Calculated properties

compound, case, method, remark, result
the reaction chd* → cyclo[CH2CHCHCHCHCH]* + H* on Rh(111) precovered with 3.0 CH2CHCH2 per nm², "1.01 nm² cell, chd: 1,3-cyclohexadiene", harmonic transition-state theory on rev-vdW-DF2, "this method missed its lab check on clean surfaces' barriers; the barrier may be too high, as the path starts above the reactants' lowest state; the layer rearranges into a higher form than its reference, and a lower one may exist; any barrier to entering the layer is left out; may be too fast, as any rise to the separated fragments isn't counted", "log10 of the reactive sticking coefficient at 300 °C, neglecting site blocking by the layer 0.0"
the reaction Ir(C2H4)2(Cp)* → Ir(C2H4)(Cp)* + C2H4* on Ir(211) precovered with 7.7 CO per nm², 1.82 nm² cell, harmonic transition-state theory on r2SCAN+rVV10//rev-vdW-DF2, "the same calculation in rev-vdW-DF2 missed its lab check on clean surfaces' barriers; any barrier to entering the layer is left out; may be too fast, as any rise to the separated fragments isn't counted", "log10 of the reactive sticking coefficient at 300 °C, neglecting site blocking by the layer 0.0"
reaction Ru(CH3)Cp(CO)2* → RuCp(CO)2* + CH3* on Ru(0001) precovered with 10.1 O per nm², surface cell area 1.59 nm², harmonic transition-state theory on optB88-vdW//rev-vdW-DF2, "the same calculation in rev-vdW-DF2 missed its lab check on clean surfaces' barriers; any barrier to entering the layer is left out; may be too fast, as any rise to the separated fragments isn't counted", "log10 of the reactive sticking coefficient at 300 °C, neglecting site blocking by the layer -3.4"
elementary step MoOCl4* → MoCl4* + O* on Si-covered Mo(321) with 5.4 preadsorbed Si atoms per nm², surface cell area 1.11 nm², harmonic transition-state theory on optB88-vdW//rev-vdW-DF2, "the same calculation in rev-vdW-DF2 missed its lab check on clean surfaces' barriers; the barrier may be too high, as the path starts above the reactants' lowest state; may be too fast, as any rise to the separated fragments isn't counted; further bonds break past the saddle", log10 of the reactive sticking probability at 300 °C 0.0
reaction Co(iPr-amd)2* → Co(CH3CH(CH3)NC(CH3)NC(CH3)CH3)(iPr-amd)* + H* on Co/Si-terminated CoSi(100) precovered with 10.2 H per nm², "1.56 nm² cell, iPr-amd: N,N'-diisopropylacetamidinate", harmonic transition-state theory on rev-vdW-DF2, "this method missed its lab check on clean surfaces' barriers; the barrier may be far too high, as the path may not begin at the reactant's lowest pose; may be too fast, as any rise to the separated fragments isn't counted", "log10 of the reactive sticking coefficient at 300 °C, neglecting site blocking by the layer 0.0"
reaction Ru(acac)2(CO)2* → Ru(CH3C(O)CC(CH3)O)(acac)(CO)2* + H* on Al-terminated RuAl(100) precovered with 2.5 CH3 per nm², "1.61 nm² cell, acac: acetylacetonate", harmonic transition-state theory on RPBE//rev-vdW-DF2, "the barrier may be far too high, as the path may not begin at the reactant's lowest pose; any barrier to entering the layer is left out; may be too fast, as any rise to the separated fragments isn't counted", "log10 of the reactive sticking coefficient at 300 °C, neglecting site blocking by the layer -5.3"